Ti4TeS3 (P-6m2, no. 187), +4.5% [1-100]/[11-20] shear strain
functional: DFT-LDA
density of states within about 0.2 eV of the Fermi level: 0.648 states/eV per atom

La2Sc2SnSi (I4mm, no. 107)
functional: DFT (PBEsol)
density of states within about 0.2 eV of the Fermi level: 1.364 states/eV per atom

Pb2SiC (Cm, no. 8)
functional: DFT (PBEsol)
density of states within about 0.2 eV of the Fermi level: 0.352 states/eV per atom

AgAu2Sb (R-3m, no. 166), P = 4.5 GPa
functional: DFT (PBEsol)
density of states within about 0.2 eV of the Fermi level: 0.412 states/eV per atom

Pt3S2Se4 (P-3m1, no. 164), under uniaxial strain of -1.5% in the [11-20] direction
functional: optB88-vdW
remark: doubtful
density of states within about 0.2 eV of the Fermi level: 0.157 states/eV per atom

TiCu3O4 (P2/m, no. 10), P = 1.5 GPa
functional: WC
density of states within about 0.2 eV of the Fermi level: 0.149 states/eV per atom
spin polarisation near the Fermi level: -35.67 %
largest spin moment on one atom: 0.522 μB

Nb2CN (R-3m)
functional: DFT-LDA
density of states within about 0.2 eV of the Fermi level: 0.317 states/eV per atom
mean Fermi velocity: 7.341 10⁵ m/s

La2MnAlO6 (P4/mmm), at 5 GPa
functional: DFT (PBE)
density of states within about 0.2 eV of the Fermi level: 0.181 states/eV per atom

anti-NiAs-type niobium(III) nitride, +3% strain along [0001], no Poisson relaxation
functional: r2SCAN meta-GGA
density of states within about 0.2 eV of the Fermi level: 0.183 states/eV per atom
mean Fermi velocity: 3.687 10⁵ m/s
energy relative to the unstrained cell: 19.13 meV/atom
uniaxial stress, positive in tension: 18.55 GPa

TiReSe4 (P-6m2, no. 187)
functional: DFT (PBE)
density of states within about 0.2 eV of the Fermi level: 0.640 states/eV per atom
spin polarisation near the Fermi level: 21.08 %
largest spin moment on one atom: 0.428 μB

ZrCuPb2 (P4/nmm), +3.6% biaxial strain in the (001) plane
functional: DFT (PBE)
density of states within about 0.2 eV of the Fermi level: 0.548 states/eV per atom

Nb3V3C4 (P4mm, no. 99), P = 2.5 GPa
functional: r2SCAN meta-GGA
density of states within about 0.2 eV of the Fermi level: 0.583 states/eV per atom
spin polarisation near the Fermi level: -11.36 %
largest spin moment on one atom: 0.875 μB

GaAl (R-3m, no. 166), +3% [1-100]/[0001] shear strain
functional: DFT-LDA
density of states within about 0.2 eV of the Fermi level: 0.395 states/eV per atom
mean Fermi velocity: 14.27 10⁵ m/s
energy relative to the unstrained cell: -0.015 meV/atom
shear stress: 0.043 GPa

1T-GeSe2 (P-3m1), on the lattice of SnSe2
functional: r2SCAN meta-GGA
remark: doubtful
density of states within about 0.2 eV of the Fermi level: 0.178 states/eV per atom

Cs2SnPCl (P-6m2, no. 187)
functional: revTPSS
density of states within about 0.2 eV of the Fermi level: 0.489 states/eV per atom

HfZrN2 (C2/m, no. 12), +2.4% (010) biaxial strain
functional: DFT (PBEsol)
density of states within about 0.2 eV of the Fermi level: 0.311 states/eV per atom
energy relative to the unstrained cell: 21.32 meV/atom
mean in-plane stress, positive in tension: 12.06 GPa

MoP (P-6m2), -2.25% biaxial strain in the (0001) plane
functional: DFT-LDA
density of states within about 0.2 eV of the Fermi level: 0.341 states/eV per atom
mean Fermi velocity: 6.957 10⁵ m/s
energy relative to the unstrained cell: 18.93 meV/atom
mean in-plane stress, positive in tension: -9.723 GPa

GeC3Si6 (Cm), +2% biaxial strain in the (001) plane
functional: GFN1-xTB (tight binding)
density of states within about 0.2 eV of the Fermi level: 0.044 states/eV per atom
energy relative to the unstrained cell: 8.691 meV/atom
mean in-plane stress, positive in tension: 4.451 GPa

crednerite CuMnO2
functional: DFT (PBEsol)
remark: not the ground state; doubtful
density of states within about 0.2 eV of the Fermi level: 0.109 states/eV per atom
spin polarisation near the Fermi level: 38.86 %

LiPdGa2 (Fm-3m, no. 225)
functional: r2SCAN meta-GGA
density of states within about 0.2 eV of the Fermi level: 0.211 states/eV per atom
mean Fermi velocity: 11.29 10⁵ m/s

ZrAlB4 (Pmmm), +2% biaxial strain in the (001) plane, other dimensions held
functional: DFT (PBE)
density of states within about 0.2 eV of the Fermi level: 0.186 states/eV per atom
energy relative to the unstrained cell: 11.31 meV/atom
mean in-plane stress, positive in tension: 9.313 GPa

Pt3Hg (Pm-3m, no. 221), -0.8% (111) biaxial strain
functional: r2SCAN meta-GGA
density of states within about 0.2 eV of the Fermi level: 0.936 states/eV per atom
mean Fermi velocity: 4.071 10⁵ m/s
energy relative to the unstrained cell: 1.121 meV/atom
mean in-plane stress, positive in tension: -1.446 GPa

Tl2CO (P3m1, no. 156), lattice fixed to that of In2CO
functional: DFT (PBE)
density of states within about 0.2 eV of the Fermi level: 0.195 states/eV per atom
mean Fermi velocity: 5.168 10⁵ m/s

TaMoSe2Te2 (P-6m2), +3.6% biaxial strain in the (0001) plane, other dimensions held
functional: vdW-DF-cx
density of states within about 0.2 eV of the Fermi level: 0.597 states/eV per atom